Simulation summary

Task: estimate the DFT-r2SCAN result for GaAl$_4$P$_2$As$_3$ (space group Imm2, No. 44).
Answer: lattice constant a 3.956 Å, lattice constant b 3.956 Å, lattice constant c 27.96 Å, density 3.525 g/cm³ and mean distance to the nearest neighbour 2.411 Å

Task: estimate the PET-OMAD-S (machine-learned potential) result for AgCd$_2$GaTe$_4$ (space group I$\bar{4}$2m, No. 121) ((001)-plane biaxial strain: +0.5%).
Answer: volume 32.2 Å³ per atom

Task: estimate the DFT-r2SCAN result for CdSnGeZnS4 (space group Pm).
Answer: theoretical smallest direct gap 1.241 eV

Task: estimate the DFT-r2SCAN result for B3 beryllium sulfide.
Answer: volume 14.5 Å³ per atom

Q: What does DFT-PBEsol give for Sr2Ca2Bi2S (space group I4/mmm)?
A: The theoretical smallest direct gap is 0.691 eV.

Q: What does DFT-HSE06 give for Sn$_5$GeSi$_3$C (space group Cm, No. 8) ((001)-plane biaxial strain: -1.5%)?
A: The density of states within about 0.2 eV of the Fermi level is 0.034 states/eV per atom, the energy relative to the unstrained cell is 4.548 meV/atom and the mean in-plane stress, positive in tension is -1.988 GPa.

Task: estimate the DFT-HSE06 result for CaC2-III (space group C2/m).
Answer: theoretical smallest direct gap 4.077 eV

Task: estimate the r2SCAN+D3(BJ) result for Sr2CuZn (space group R3m) (on the lattice of Ba2CuZn).
Answer: density of states within about 0.2 eV of the Fermi level 0.696 states/eV per atom and mean Fermi velocity 5.012 10⁵ m/s